First-principles data

At the LDA level, the (010) SiO2 surface [Cc] (8.8 Å film) shows a calculated band gap of 1.57 eV. Measurements on bulk SiO2 (phase not stated) find a band gap of 9.0 eV (indirect).

According to PBE, V substituting for Cd in MgCdTe2 [R3m] (1 in 7) has a calculated largest eigenvalue gap in the neighborhood of the Fermi level of 0.677 eV and a calculated gap between the highest occupied and lowest unoccupied levels of 0.272 eV.

At the PBE level, the (11-20) AgAlS2 surface [P3m1] (8.7 Å film) shows an E_vac − E_VBM of 5.90 eV.

At the PBEsol level, the (001) W surface [Pm-3n] (8.2 Å film) shows an avg. NN distance r_NN of 2.517 angstrom, a geometric slab thickness excluding atomic radii of 7.244 angstrom and a shortest interatomic distance d_min of 2.361 angstrom.

At the PBE level, the (11-20) surface of Al5P2As3 [R3m] (4.0 Å film) shows an avg. NN distance r_NN of 2.361 angstrom, a geometric slab thickness excluding atomic radii of 2.576 angstrom and a shortest interatomic distance d_min of 2.302 angstrom.

According to PBEsol, the (001) ordered Hf0.5Zr0.5O2 surface [P21/m] (21.4 Å film) (remark: doubtful: the cells may differ in a second way, such as a distortion that only some of them made, so their differences needn't come from the stated change) has a γ_surf of 1.35 J m⁻².

At the PET-OMat-S (machine-learned potential) level, the point defect Bi(Se) (next to 3 Ge) in a sheet of GeSb2Se4 (1 in 16) shows a ΔE_sub of 1.18 eV.

According to PBEsol, the (101) ordered Cs0.5K0.5 surface [P4/mmm] (11.7 Å film) has a γ_surf of 0.09 J m⁻².

According to PBEsol, the (100) ScAu2 surface [I4/mmm] (7.0 Å film) has a density of states within about 0.2 eV of the Fermi energy of 0.518 states/eV per atom.

At the PBEsol level, BaSrTiSnO6 [Pmmm] (remark: doubtful: the cell and its end members may not have kept one structure) shows a formation energy referenced to the P4/mmm phases of Ba2TiSnO6 and Sr2TiSnO6 of 2.418 meV per atom.

According to PBEsol+D3(BJ), the point defect Ba(Ca) in CaLi2 [I41/amd] (1 in 8) has a density of states within about 0.4 eV of the Fermi energy of 0.772 states/eV per atom.

According to rSCAN, the point defect B(C) (site 1 of 4) in Hf2ZrC3 [P2/m] (16.7% B) has a density of states within about 0.4 eV of the Fermi energy of 0.214 states/eV per atom.

According to PBEsol, Hf2CoCuGe2 [R3m] has a stiffness matrix element C33 of 256.7 GPa, a stiffness matrix element C44 of 80.18 GPa, a ν_VRH of 0.267, a longitudinal sound speed in the polycrystalline material of 4.962 km s⁻¹, a speed of sound (shear waves, polycrystal) of 2.797 km s⁻¹ and a Debye temperature from elastic wave velocities of 364.2 K.

According to LDA, the point defect Te(Sb) in chalcopyrite ZnSnSb2 (1 in 16) has a calculated gap between the highest occupied and lowest unoccupied levels of 0.000 eV.

At the r²SCAN level, the (010) surface of Ni3Sn3Bi [Cm] (6.1 Å film) shows a vacuum work function of 4.45 eV.

According to PBE, the (11-20) Mg2HgZnTe4 surface [R3m] (11.4 Å film) has a calculated band gap of 1.36 eV.

According to PBEsol, the (010) surface of InGa2P3 [Imm2] (17.7 Å film) has an E_vac − E_VBM of 5.25 eV.

At the PW91 level, MgHf2O5 [Cmcm] shows a calculated band gap of 4.81 eV.

According to PBE, Sn substituting for Al in Sc4AlN5 [R-3m] (1 in 4) has an a-axis length of 3.157 angstrom, a cell length c of 38.61 angstrom, a mean dopant–neighbour distance over the 6 closest atoms of 2.213 angstrom and a change in average atomic volume of 1.719 %.

According to PET-OMat-S (machine-learned potential), W3CrMo2N6 [R3] has a Hill shear modulus of 216.9 GPa, an aggregate Young's modulus Y (VRH) of 534.8 GPa, a stiffness matrix element C11 of 547.4 GPa, a stiffness matrix element C12 of 209.0 GPa, a stiffness matrix element C13 of 197.5 GPa and a stiffness matrix element C33 of 717.7 GPa.

According to AM05, ordered Ta0.5Nb0.5N [P-6m2] has a density of states within about 0.4 eV of the Fermi energy of 0.191 states/eV per atom.

According to r²SCAN, the (100) surface of rutile VO2 [P42/mnm] (6.8 Å film) has a γ_surf of 0.84 J m⁻².

At the PBE level, the (100) Ga4AlAs4Sb surface [Imm2] (6.2 Å film) shows an avg. NN distance r_NN of 2.506 angstrom, a geometric slab thickness excluding atomic radii of 4.916 angstrom and a shortest interatomic distance d_min of 2.470 angstrom.

According to LDA, a neutral As vacancy (site 1 of 4) in Al5PAs4 [R3m] (40-atom cell) (remark: doubtful: the moment doesn't fit the electron count, so bands are partly filled on this k-mesh) has a net μ_spin per cell of 0.739 μB and a maximum local spin moment of 0.162 μB.

According to HSE06, In substituting for Pb in rock-salt PbTe [Fm-3m] (1 in 16) has a maximum local spin moment of 0.221 μB.

According to PET-OMat-S (machine-learned potential), the neutral point defect V(S) (site 5 of 5) in CdZn5S5Se [P3m1] (36-atom cell, from the pure elements) has a defect formation energy of 1.93 eV.

At the PBEsol level, the (11-20) CsVBr3 surface [P63/mmc] (7.5 Å film) (remark: not the ground state) shows an E_vac − E_CBM of 2.70 eV.

According to PBEsol, ordered Mg0.75Hg0.25Te [P-43m] has an E_form of -0.65 eV atom⁻¹.

According to PBE, the neutral point defect V(O) in La2O3 [P6/mmm] (30-atom cell) (remark: doubtful: the moment doesn't fit the electron count, so bands are partly filled on this k-mesh) has a net μ_spin per cell of 0.975 μB and a maximum local spin moment of 0.063 μB.

At the MACE-MPA-0+D3(BJ) (machine-learned potential) level, the neutral point defect V(Hf) (site 1 of 2) in ordered Hf0.75Zr0.25O2 [I-42m] (24-atom cell, from the pure elements) shows a defect formation energy of 16.47 eV.

According to vdW-DF, the (11-20) GaAlO3 surface [R3c] (7.3 Å film) (remark: doubtful: it includes the strain energy of another functional's geometry) has a γ_surf of 1.69 J m⁻².

At the PBE level, rock-salt SnP shows a volume per atom of 21.9 Å³/atom.